| formula | symmetry | system | functional | cell volume per atom [Å³/atom] |
|---|---|---|---|---|
| Mo<sub>2</sub>Re | Fmmm | (001) biaxial strain, ε = -1% | PET-OMat-S (machine-learned potential) | 15.4 |